GGA-PBEsol run on Pt3Ni2Cd [No. 123] finished: net magnetization = 0.33 Bohr magnetons per atom